First-principles data

| Compound | Symmetry | System | Method | Remark | Result |
|---|---|---|---|---|---|
| a-InGaZnO (In:Ga:Zn = 1:2:1) | - | In atom (neighbours O at 2.09, 2.17, 2.18, 2.19 and 2.25 Å; nearest metal Ga at 3.06 Å; 3.38 Å from the defect) at interstitial H (charge +1; as a hydroxyl; nearest metals Ga at 2.4 Å, Ga at 2.5 Å, In at 2.6 Å, Ga at 2.7 Å and In at 3.0 Å) | LAK on r2SCAN geometries | such values missed their lab check, which had only other elements; a learned potential made the glass; the sign means little, as η is near 1 | nuclear quadrupole interaction constant C_Q(¹¹⁵In) -232 MHz; asymmetry parameter of the nuclear quadrupole interaction 0.98 |
| alpha-Al2O3 | R-3c | N(O)–Mg(Al) center, charge +1, spin 1/2, about C1 symmetry, nucleus: Al with 6 O at 1.83 to 1.98 Å, 2.84 Å from the atom with the most spin | PBEsol on HSE06 geometries | the isotropic part lacks core polarization | ²⁷Al Fermi contact coupling A_iso 20.5 MHz; ²⁷Al anisotropic hyperfine constant b (A∥ = a + 2b) 2.48 MHz |
| defect complex V_O + 2 F near the heterointerface of a monoclinic HfO2(001) film on amorphous SiO2 | - | 5.9 Å from interface 1, on the monoclinic HfO2 side | HSE06 | one site in one model; its depth differs with its charge; not checked against measurements | passivation energy gain relative to 2 free F atoms (positive = bound), for charge +2 both with and without the added atoms 6.43 eV; passivation energy gain relative to 2 free F atoms (positive = bound), for charge +1 both with and without the added atoms 8.71 eV; passivation energy gain relative to 2 free F atoms (positive = bound), for charge 0 both with and without the added atoms 11.38 eV; passivation energy gain relative to 2 free F atoms (positive = bound), for charge -1 both with and without the added atoms 11.20 eV; passivation energy gain relative to 2 free F atoms (positive = bound), for charge -2 both with and without the added atoms 11.12 eV; binding energy (positive if bound) relative to 2 free F atoms (Fermi level at the VBM of monoclinic HfO2) 6.43 eV |
| third transition state for Si–Ge bond cleavage in Si(GeH3)(OH)F-GeH3 (SiGe cluster model) by HF in water | - | 3 further explicit waters, etchant at 1 mol/L, associative path; at this point: 2 H transfers | B3LYP-D4/C-PCM | - | Si–Ge distance to the leaving group 4.270 angstrom; modulus of the imaginary frequency ωi 658 cm-1 |
| BCl3 adsorbed on α-cristobalite SiO2(101) with 4.9 NH2 per nm² | - | coverage 0.61 per nm², intact | RPBE-D3//r2SCAN+rVV10 | not checked against measurements; the surface is metastable, as it has a lower form | adsorption energy E_ads (negative = exothermic) -1.48 eV |
| 4H-SiC | P6_3mc | V(C)–F(C) center, kk configuration on C sites, total magnetic moment 1 μ_B for q = 0 and 0 μ_B for q = -1 | r2SCAN | such energies were too low in their lab check | vertical PL energy, conduction band electron captured by the defect at q = 0 0.21 eV; E_opt (vertical), electron photoionization to the conduction band from charge -1 1.39 eV; vertical emission energy for radiative capture of a hole by the defect in charge state -1 1.21 eV; vertical optical ionization energy, hole to the valence band, initial charge state 0 2.40 eV |
| step in which adsorbed CHCCCHCHO and adsorbed O react to give adsorbed CHCCCHCO and adsorbed OH on Rh(100) | - | - | harmonic transition-state theory on optB88-vdW//rev-vdW-DF2 | the same calculation in rev-vdW-DF2 missed its lab check on barriers | log10(kf/s⁻¹) at 200 °C, per site at unit coverages 0.1; log10(kf/s⁻¹) at 300 °C, per site at unit coverages 2.3; log10(kf/s⁻¹) at 400 °C, per site at unit coverages 3.8; log10(k_rev/s⁻¹) at 300 °C, per site at unit coverages -1.1 |
| O vacancy near the amorphous La2O3/amorphous HfO2 interface | - | 0.5 Å into the amorphous La2O3 from interface 1, total charge 0, reaction: the O vacancy + H2 → 2 H on its cations | HSE06 | one path at one site in one model; the H2 is bound to the site; a doubtful saddle; no saddle lies above both ends; not checked against measurements | energy of the transition state with respect to the neutral site plus free H2 0.29 eV |
| migration of the N atom from a deeper site toward the Sc-terminated (010) surface of ScSi | - | axes c < a < b, 1.7 N atoms/nm², from its most stable site 2.15 to 4.3 Å deep to that up to 2.15 Å deep | r2SCAN+rVV10 + harmonic transition-state theory on rescaled rev-vdW-DF2 geometries and vibrations | not checked against measurements; run without spin, though it may be magnetic | decadic logarithm of the 200 °C rate coefficient in s⁻¹ 1.6; decadic logarithm of the 300 °C rate coefficient in s⁻¹ 3.6; decadic logarithm of the 400 °C rate coefficient in s⁻¹ 5.0 |
| hexagonal TaN | P-6m2 | V_N–Cl complex | r2SCAN | not checked against measurements; the small cell strains the interstitial, raising its energy | log10 of the vacancy concentration per host atom required to trap 50% of the Cl at 100 °C -115.1; log10 of the vacancy concentration per host atom required to trap 50% of the Cl at 400 °C -63.6; log10 of the vacancy concentration per host atom required to trap 50% of the Cl at 800 °C -39.7 |
| excess Sb atom in non-crystalline Ta4N5 | - | optimized from starting points in the largest free-volume pockets, avg. over sites | r2SCAN | this method missed its lab check; a learned potential made the glass; single hops understate the barrier to diffusion | smallest single-jump activation barrier 2.81 eV |
| a-InGaZnO (In:Ga:Zn = 1:3:6) | - | Zn atom (bonded to 4 O; 3.37 Å from the defect) at an O vacancy (charge 0; the missing O was bonded to 1 Ga and 2 Zn; nearest metals Zn at 1.3 Å, Ga at 1.6 Å, Ga at 2.8 Å, Zn at 2.9 Å and Zn at 3.4 Å) | HSE06 on r2SCAN geometries | such values missed their lab check; a learned potential made the glass | ⁶⁷Zn NQCC (C_Q) 18.3 MHz |
| cubic AlSb | F-43m | antimony on the aluminum sublattice at the Al-core 90° Shockley partial dislocation, Burgers vector 1/6⟨112⟩, line along ⟨110⟩, glide plane (111), core structure: glide set, with the double-period reconstruction, one defect per 17.5 Å of line | r2SCAN | - | shortest interatomic distance from Sb in the bulk crystal (charge state +1) 2.91 angstrom; Löwdin atomic charge on Sb in the bulk (q = +1) 0.20 e; Hirshfeld-projected atomic moment of antimony in the bulk for defect charge +1 0.05 μB |
| H-terminated Ge(110) (one H per surface Ge atom) | - | etch step (*Ge)(*GeH)2GeH + NF2(g) → (*Ge)(*GeH)2Ge• + NHF2(g) (NF2• taking H), A_cell = 1.36 nm² | r2SCAN+rVV10 | its k-points omit Γ, so the gap may be too wide | E_LUMO − E_vac of the slab (after the step, any gaseous product desorbed) -4.05 eV |
| SiHCl2* on Ni/Si-terminated NiSi(111) precovered with 1.7 CH2CHCH2/nm² | - | slab cell with a surface area of 1.16 nm² | rev-vdW-DF2 | - | shortest bond between an Si atom of the adsorbate and an Si atom of the surface 2.36 angstrom; intramolecular Cl–Si bond length of the adsorbed species 2.09 angstrom; intramolecular Si–H bond length of the adsorbed species 1.49 angstrom |
| the aqueous oxidation of the Si-Si bond of SiF3-SiH2OH (a cluster model of silicon) by H2O2 | - | 3 further explicit waters, etchant at 1 mol/L, multistep oxidation | ωB97M-V/C-PCM//B3LYP-D4 | this method missed its lab check; the change with temperature is unreliable | base-10 logarithm of the per-bond Eyring rate in s⁻¹ at 80 °C and an etchant concentration of 1 mol L⁻¹ 3.0 |